Formula; Symmetry; Method; Density of states at the Fermi level [per eV per atom]
Ti₂Ni₉As (titanium nickel arsenide); No. 123; DFT (r2SCAN); 0.35
ordered CaMg₀.₅Zn₂.₅; No. 63; DFT (r2SCAN); 0.48
Sr₃Ir₄Sn₄ intermetallic; No. 217; DFT (r2SCAN); 0.69
Li₄P₃ (lithium phosphide); No. 62; DFT (r2SCAN); 0.093